triclinic C₁₃H₁₇ClN₄O (P1̄) by r²SCAN + spin-orbit coupling -> r2SCAN+SOC band gap 2.75 eV
orthorhombic metaarsenous acid (Pna2₁) by r²SCAN + spin-orbit coupling -> r2SCAN+SOC band gap 4.12 eV
triclinic C₁₁H₁₂BrClN₂O₂ (P1̄) by r²SCAN + spin-orbit coupling -> r2SCAN+SOC band gap 3.07 eV
monoclinic BiSnO₂F (P2₁/m) by r²SCAN + spin-orbit coupling -> r2SCAN+SOC band gap 1.76 eV
monoclinic Au₂P₇ (C2/m) by r²SCAN + spin-orbit coupling -> r2SCAN+SOC band gap 0.63 eV
trigonal BaAgGaF₆ (P312) by r²SCAN + spin-orbit coupling -> r2SCAN+SOC band gap 3.16 eV
trigonal RbTlCaBr₆ (P3̄1c) by r²SCAN + spin-orbit coupling -> r2SCAN+SOC band gap 2.06 eV
RbSbOSe (Cc) by r²SCAN + spin-orbit coupling -> r2SCAN+SOC band gap 2.07 eV